La₂Cu₄Sn₃Ge (lanthanum copper tin germanide) (P4̄m2) was studied in DFT-r2SCAN, where its Ge 4p partial density of states at the Fermi level per eV per Ge atom equals 0.32.
Within DFT-r2SCAN, Mg₃Ir₃Ga₂B (magnesium iridium gallium boride) (P6̄2m) is found to have an Ir 5d partial density of states at the Fermi level per eV per Ir atom of 0.50, a Ga 4s partial density of states at the Fermi level per eV per Ga atom of 0.050, a Ga 4p partial density of states at the Fermi level per eV per Ga atom of 0.49 and a B 2p partial density of states at the Fermi level per eV per B atom of 0.13.
Ag₂ZrTi₂S₆ (silver zirconium titanium sulfide) (P3̄1m) was studied in DFT-r2SCAN, where its Ag 4d partial density of states at the Fermi level per eV per Ag atom equals 0.036, its Zr 4d partial density of states at the Fermi level per eV per Zr atom equals 0.35, its Ti 3d partial density of states at the Fermi level per eV per Ti atom equals 1.78 and its S 3p partial density of states at the Fermi level per eV per S atom equals 0.12.
YSc₂HfP₄ (yttrium scandium hafnium phosphide) (P2/m) was studied in DFT-r2SCAN, where its Y 4d partial density of states at the Fermi level per eV per Y atom equals 0.22, its Sc 3d partial density of states at the Fermi level per eV per Sc atom equals 0.29, its Hf 5d partial density of states at the Fermi level per eV per Hf atom equals 0.40 and its P 3p partial density of states at the Fermi level per eV per P atom equals 0.075.
CaCuAu11 (C2/m) was studied in DFT-r2SCAN, where its Ca 3d partial density of states at the Fermi level per eV per Ca atom equals 0.20, its Cu 3d partial density of states at the Fermi level per eV per Cu atom equals 0.11 and its Au 5d partial density of states at the Fermi level per eV per Au atom equals 0.073.
the La-Pd-Sn compound LaPd₆Sn₄ (P6̄m2) was studied in DFT-r2SCAN, where its La 5d partial density of states at the Fermi level per eV per La atom equals 1.07, its La 4f partial density of states at the Fermi level per eV per La atom equals 0.073, its Pd 4d partial density of states at the Fermi level per eV per Pd atom equals 0.30, its Sn 5s partial density of states at the Fermi level per eV per Sn atom equals 0.049 and its Sn 5p partial density of states at the Fermi level per eV per Sn atom equals 0.50.
Within DFT-r2SCAN, the Sc-Ag-In-Ga compound Sc₄Ag₂InGa (R3̄m) is found to have a Sc 3d partial density of states at the Fermi level per eV per Sc atom of 0.96, an Ag 4d partial density of states at the Fermi level per eV per Ag atom of 0.067, an In 5s partial density of states at the Fermi level per eV per In atom of 0.007, an In 5p partial density of states at the Fermi level per eV per In atom of 0.10, a Ga 4s partial density of states at the Fermi level per eV per Ga atom of 0.006 and a Ga 4p partial density of states at the Fermi level per eV per Ga atom of 0.10.
Within DFT-r2SCAN, Mg3Co2In7 (C2/c) is found to have a Co 3d partial density of states at the Fermi level per eV per Co atom of 0.74, an In 5s partial density of states at the Fermi level per eV per In atom of 0.062 and an In 5p partial density of states at the Fermi level per eV per In atom of 0.28.
RbCe₂Se₃ (rubidium cerium selenide) (P6₃/mmc) was studied in r²SCAN+rVV10, where its Ce 5d partial density of states at the Fermi level per eV per Ce atom equals 0.60, its Ce 4f partial density of states at the Fermi level per eV per Ce atom equals 0.47 and its Se 4p partial density of states at the Fermi level per eV per Se atom equals 0.043.
Cu3NiCr8S16 (R3m) was studied in DFT-r2SCAN, where its Cu 3d partial density of states at the Fermi level per eV per Cu atom equals 0.47, its Ni 3d partial density of states at the Fermi level per eV per Ni atom equals 1.11, its Cr 3d partial density of states at the Fermi level per eV per Cr atom equals 0.28 and its S 3p partial density of states at the Fermi level per eV per S atom equals 0.31.
Ti₂CrCoIr₂Ga₂ (P4̄m2) was studied in DFT-r2SCAN, where its Ti 3d partial density of states at the Fermi level per eV per Ti atom equals 0.20, its Cr 3d partial density of states at the Fermi level per eV per Cr atom equals 0.30, its Co 3d partial density of states at the Fermi level per eV per Co atom equals 0.10, its Ir 5d partial density of states at the Fermi level per eV per Ir atom equals 0.074, its Ga 4s partial density of states at the Fermi level per eV per Ga atom equals 0.006 and its Ga 4p partial density of states at the Fermi level per eV per Ga atom equals 0.057.
the Sr-Ni-Zn compound Sr₂Ni₂Zn₃ (C2/m) was studied in DFT-r2SCAN, where its Sr 4d partial density of states at the Fermi level per eV per Sr atom equals 0.58, its Ni 3d partial density of states at the Fermi level per eV per Ni atom equals 0.49 and its Zn 3d partial density of states at the Fermi level per eV per Zn atom equals 0.011.
Within DFT-r2SCAN, the La-Sc-In compound La₃ScIn₁₂ (P4/mmm) is found to have a La 5d partial density of states at the Fermi level per eV per La atom of 0.61, a La 4f partial density of states at the Fermi level per eV per La atom of 0.15, a Sc 3d partial density of states at the Fermi level per eV per Sc atom of 0.88, an In 5s partial density of states at the Fermi level per eV per In atom of 0.11 and an In 5p partial density of states at the Fermi level per eV per In atom of 0.31.
Within DFT-r2SCAN, Lu₃Be₂Si₄ (lutetium beryllium silicide) (C2/m) is found to have a Lu 5d partial density of states at the Fermi level per eV per Lu atom of 0.44, a Lu 4f partial density of states at the Fermi level per eV per Lu atom of 0.003 and a Si 3p partial density of states at the Fermi level per eV per Si atom of 0.089.
Ba₂RhZn₃Ge₄ (barium rhodium zinc germanide) (P4̄m2) was studied in DFT-r2SCAN, where its Ba 5d partial density of states at the Fermi level per eV per Ba atom equals 0.61, its Rh 4d partial density of states at the Fermi level per eV per Rh atom equals 1.26, its Zn 3d partial density of states at the Fermi level per eV per Zn atom equals 0.017, its Ge 4s partial density of states at the Fermi level per eV per Ge atom equals 0.071 and its Ge 4p partial density of states at the Fermi level per eV per Ge atom equals 0.61.
ordered Mg₀.₈Zn₀.₂Ag (P4/mmm) was studied in DFT-r2SCAN, where its Ag 4d partial density of states at the Fermi level per eV per Ag atom equals 0.027 and its Zn 3d partial density of states at the Fermi level per eV per Zn atom equals 0.004.
the Sr-Sc-Pt-Zn compound SrScPt₂Zn₂ (P3̄m1) was studied in DFT-r2SCAN, where its Sr 4d partial density of states at the Fermi level per eV per Sr atom equals 0.67, its Sc 3d partial density of states at the Fermi level per eV per Sc atom equals 1.37, its Pt 5d partial density of states at the Fermi level per eV per Pt atom equals 0.18 and its Zn 3d partial density of states at the Fermi level per eV per Zn atom equals 0.008.
Within DFT-r2SCAN, the Y-Mg-Pd-Ag compound Y₃Mg₃Pd₂Ag (P6̄2m) is found to have an Y 4d partial density of states at the Fermi level per eV per Y atom of 1.32, a Pd 4d partial density of states at the Fermi level per eV per Pd atom of 0.13 and an Ag 4d partial density of states at the Fermi level per eV per Ag atom of 0.049.
the Sr-Ca-Ni compound Sr₃CaNi (P2₁/m) was studied in DFT-r2SCAN, where its Sr 4d partial density of states at the Fermi level per eV per Sr atom equals 0.60, its Ca 3d partial density of states at the Fermi level per eV per Ca atom equals 0.46 and its Ni 3d partial density of states at the Fermi level per eV per Ni atom equals 0.52.
Within DFT-r2SCAN, Pd3Se2 (R32) is found to have a Pd 4d partial density of states at the Fermi level per eV per Pd atom of 0.33 and a Se 4p partial density of states at the Fermi level per eV per Se atom of 0.33.
Within DFT-r2SCAN, the V-Ga compound V₈Ga (I4/mmm) is found to have a V 3d partial density of states at the Fermi level per eV per V atom of 0.96, a Ga 4s partial density of states at the Fermi level per eV per Ga atom of 0.017 and a Ga 4p partial density of states at the Fermi level per eV per Ga atom of 0.25.
Within DFT-r2SCAN, the Cr-Mn-Ir compound Cr₅MnIr₆ (Immm) is found to have a Cr 3d partial density of states at the Fermi level per eV per Cr atom of 1.12, a Mn 3d partial density of states at the Fermi level per eV per Mn atom of 0.60 and an Ir 5d partial density of states at the Fermi level per eV per Ir atom of 0.82.
Bi₂CrO₆ (bismuth chromium oxide) (P4₂/mnm) was studied in DFT-r2SCAN, where its Bi 6s partial density of states at the Fermi level per eV per Bi atom equals 0.12, its Bi 6p partial density of states at the Fermi level per eV per Bi atom equals 0.008, its Cr 3d partial density of states at the Fermi level per eV per Cr atom equals 0.12 and its O 2p partial density of states at the Fermi level per eV per O atom equals 0.091.
Within DFT-r2SCAN, the Mg-Rh-Ag compound Mg₄Rh₃Ag (I4/mmm) is found to have a Rh 4d partial density of states at the Fermi level per eV per Rh atom of 0.35 and an Ag 4d partial density of states at the Fermi level per eV per Ag atom of 0.019.